According to r2SCAN, SrAlGeH (P3m1) has a wavenumber of the most intense Raman band of 126 1/cm, a Raman peak area percent (strongest line) of 47, a scattering efficiency of the strongest Raman line of 2300 ×10⁻⁹ per cm per sr, a Raman scattering efficiency dS/dΩ summed over all modes of 4800 ×10⁻⁹ per cm per sr and a ⟨ε∞⟩ of 11.39.
According to r2SCAN with spin–orbit coupling, GaAl2As3 (Cc) has a thermopower S (undoped, T = 900 K) of -204 μV/K.
According to r2SCAN, double perovskite Sr2GdRuO6 (absolute temperature 600 K) has a wavenumber below which vibrational modes carry 50% of the heat current of 58 1/cm and a wavenumber below which vibrational modes carry 90% of the heat current of 173 1/cm.
At the r2SCAN level, CsSbO2 (C2/c) shows a mean vibrational wavenumber of the Cs sublattice of 62 1/cm, a mean vibrational wavenumber of the Sb sublattice of 160 1/cm and a mean vibrational wavenumber of the O sublattice of 378 1/cm.
At the HSE06 with spin–orbit coupling level, Cu2InBSe4 (I-4) shows an intrinsic electrical conductivity divided by the relaxation time at 900 K of 0.00022 ×10¹⁸ per Ω m s.
According to r2SCAN+rVV10, ZnSnSbP (Cc) (absolute temperature 300 K) has a percentage ratio of third-order to harmonic forces under classical thermal sampling of 18, a Γ_4ph as a percentage of Γ_total for heat-carrying phonons of 13 and a percentage of lattice thermal conductivity from wave-like tunnelling of 0.00.
According to r2SCAN+U, chromium potassium sulfate (KCr(SO4)2) (P-3) has a root-mean-square displacement of oxygen along the c axis at 298 K of 0.124 Å and a root-mean-square displacement of oxygen perpendicular to the c axis at 298 K of 0.102 Å.
At the r2SCAN+U level, Mg14NiCoO16 (Pmmm) (absolute temperature 600 K) shows a phonon frequency at 50% of cumulative κ_lat (grain size 100 nm) of 164 1/cm and a phonon frequency at 90% of cumulative κ_lat (grain size 100 nm) of 430 1/cm.
At the r2SCAN level, BaSr4Au2O8 (I4/mmm) (absolute temperature 600 K) shows a wavenumber below which vibrational modes carry 50% of the heat current of 49 1/cm and a wavenumber below which vibrational modes carry 90% of the heat current of 241 1/cm.
According to r2SCAN with spin–orbit coupling, holes in MgAgAs-type YAuPb (remark: The undoped crystal's own electrons and holes change the coefficient by 10 μV/K or more up to 10²⁰ per cm³ at 300 K, up to 10²⁰ at 600 K and up to 10²⁰ at 900 K, and the second set's often at heavier doping and lower temperature too. Those values, of which some even have their sign reversed, hang on the overlap, and on giving electrons and holes the same relaxation time. r2SCAN can close a real gap. HSE06 gives these bands no gap) has a 300 K Seebeck coefficient when doped to 1e+18 carriers per cubic centimeter of -27 μV/K, a 300 K Seebeck coefficient when doped to 1e+19 carriers per cubic centimeter of -22 μV/K, a 300 K Seebeck coefficient when doped to 1e+20 carriers per cubic centimeter of 29 μV/K and a 300 K Seebeck coefficient when doped to 1e+21 carriers per cubic centimeter of 21 μV/K.
According to r2SCAN with spin–orbit coupling, SiAsSe3 (R-3) has an intrinsic Seebeck coefficient along the a axis at 900 K of -196 μV/K and an intrinsic Scc(900 K) of 334 μV/K.
According to r2SCAN, Ba2GeSi3O10 (P21) has a maximum longitudinal piezoelectric stress coefficient of 0.04 C/m², a piezoelectric coefficient d33 maximized over crystal orientation of 0.5 pC/N, a maximum shear piezoelectric coefficient d of 1.1 pC/N, an abs(dh) of 0.2 pC/N, an effective g33 along the optimum direction of 8.3 mV m/N and a largest squared thickness coupling factor of 0.0 %.
According to r2SCAN with spin–orbit coupling, holes in BaMg2(AsO4)2 (R-3) has a maximum PF/τ at 300 K of 14 ×10¹⁰ W/(m K² s), a maximum PF/τ at 600 K of 23 ×10¹⁰ W/(m K² s) and a maximum PF/τ at 900 K of 23 ×10¹⁰ W/(m K² s).
At the HSE06 with spin–orbit coupling level, Ag2GeTe2S (Cmc2_1) shows a thermopower S (undoped, T = 600 K) of -367 μV/K and a thermopower S (undoped, T = 900 K) of -187 μV/K.
At the r2SCAN level, silver aluminate (AgAlO2) (R3m) shows a ⟨ε∞⟩ of 5.10.
At the r2SCAN+rVV10 level, Ca6Se5S (C2/m) (at 300 K) shows a phonon frequency at 50% of cumulative κ_lat (grain size 100 nm) of 88 1/cm and a phonon frequency at 90% of cumulative κ_lat (grain size 100 nm) of 142 1/cm.
At the r2SCAN level, anatase hafnia (absolute temperature 600 K) shows a lattice heat conductivity of 7.4 W/(m K), a κ_lat without phonon-isotope scattering of 7.4 W/(m K), a lattice thermal conductivity at a crystallite size of 100 nm of 5.9 W/(m K), a lattice thermal diffusivity (D_lat) of 2.7 mm²/s, a CV/V of 2.73 MJ/(m³ K) and an anharmonic phonon line width in % of frequency (heat-capacity-weighted average) of 3.5.
According to HSE06 with spin–orbit coupling, holes in strontium hydride bromide (SrHBr) (P4/nmm) has a 300 K Seebeck coefficient when doped to 1e+18 carriers per cubic centimeter of 494 μV/K, a 300 K Seebeck coefficient when doped to 1e+19 carriers per cubic centimeter of 299 μV/K, a 300 K Seebeck coefficient when doped to 1e+20 carriers per cubic centimeter of 130 μV/K and a 300 K Seebeck coefficient when doped to 1e+21 carriers per cubic centimeter of 92 μV/K.
According to r2SCAN+U, Ba4Cr2WMoO12 (R-3m) has a minimum tungsten–oxygen bond distance d_min of 1.93 Å, a minimum chromium–oxygen bond distance d_min of 1.96 Å, a minimum molybdenum–oxygen bond distance d_min of 2.05 Å and a minimum barium–oxygen bond distance d_min of 2.77 Å.
At the r2SCAN level, Sb6O7(SO4)2 (Ccc2) shows an elastic stiffness C44 of 29.0 GPa, an elastic stiffness C55 of 22.7 GPa and an elastic stiffness C66 of 33.8 GPa.
According to r2SCAN, CaGa4O7 (C2/c) (at 300 K) has a wavenumber below which vibrational modes carry 50% of the heat current of 61 1/cm and a wavenumber below which vibrational modes carry 90% of the heat current of 183 1/cm.
At the r2SCAN level, scandium tantalate (ScTaO4) (Pnc2) shows a clamped-ion dielectric permittivity ε(∞) of 4.73, an ε_ion of 19.5, a real part of the refractive index of 2.18, a double refraction of 0.077, a sub-bandgap reflectance of 0.137 and an electronic polarisability of 9.25 Å³ per formula unit.
At the r2SCAN+rVV10 level, bismuth diselenide (BiSe2) (C2/m) shows a √⟨u²⟩ per Cartesian component for Bi at 298 K of 0.127 Å and a √⟨u²⟩ per Cartesian component for Se at 298 K of 0.117 Å.
At the r2SCAN level, GaAl2P3 (Cc) shows a refractive index nb (E ∥ b) of 2.821, a refractive index n for polarisation along θ = 78° from z, φ = 0° from x of 2.823 and a refractive index n for polarisation along θ = 12° from z, φ = 180° from x of 2.824.
According to HSE06 with spin–orbit coupling, Ag2HgSiSe2S2 (Fmm2) has an intrinsic electrical conductivity divided by the relaxation time at 600 K of 0.00014 ×10¹⁸ per Ω m s and an intrinsic electrical conductivity divided by the relaxation time at 900 K of 0.0083 ×10¹⁸ per Ω m s.
At the r2SCAN level, HfTi2Ni3PdAs4 (Pm) (absolute temperature 600 K) (remark: metallic, and in good metals electrons carry most of the heat; the lattice part leaves out scattering by electrons, so may be too high) shows a lattice contribution to the thermal conductivity along a within one grain of size 100 nm of 1.3 W/(m K), a lattice thermal conductivity κL of an individual 100 nm crystallite along the b axis of 2.0 W/(m K) and a phonon thermal conductivity in the c direction inside one 100 nm grain of 1.7 W/(m K).
According to r2SCAN, Ga2S3 (Imm2) (remark: signs depend on the cell's orientation) has a Pockels tensor component r51 (electronic part) of 1.98 pm/V, a Pockels tensor component r23 (electronic part) of -2.55 pm/V, a Pockels tensor component r42 (electronic part) of -2.68 pm/V, a Pockels tensor component r13 (electronic part) of 1.90 pm/V and a Pockels tensor component r33 (electronic part) of 0.66 pm/V.
At the HSE06 with spin–orbit coupling level, chalcopyrite cadmium tin phosphide (I-42d) shows an intrinsic carrier density at 900 K of 7.3e+15 cm^-3.
According to r2SCAN and r2SCAN+rVV10, Na4HgP2 (R-3m) has a highest LO frequency of the IR-active modes of 377 1/cm.
According to r2SCAN+rVV10, AsPO4 (Pnma) has a root mean square displacement (RMSD) of As along the crystallographic a axis at 298 K of 0.095 Å, an rms displacement u_rms of As along [010] at T = 298 K of 0.092 Å, a root-mean-square displacement of arsenic along the c axis at 298 K of 0.096 Å, a root mean square displacement (RMSD) of P along the crystallographic a axis at 298 K of 0.089 Å, an rms displacement u_rms of P along [010] at T = 298 K of 0.078 Å and a root-mean-square displacement of phosphorus along the c axis at 298 K of 0.091 Å.
According to r2SCAN+rVV10, ordered GeTe0.5Se0.5 (Pm) has a mean vibrational frequency of 112 1/cm, a Debye temp. (from avg. phonon frequency) of 215 K, a largest gap in the vibrational density of states (VDOS) of 0 1/cm, a zero-point energy of 20.8 meV/atom and an isochoric specific heat capacity (298 K) of 0.276 kJ/(kg K).
According to r2SCAN, GdMoN3 (C2/c) (absolute temperature 600 K) has a phonon frequency at 50% of cumulative κ_lat (grain size 100 nm) of 60 1/cm and a phonon frequency at 90% of cumulative κ_lat (grain size 100 nm) of 277 1/cm.